Formula, Space group, Functional, Calculated electronic band gap [eV]
Cs1 Sc1 Te2, "C2/c, no. 15", GAM, 1.32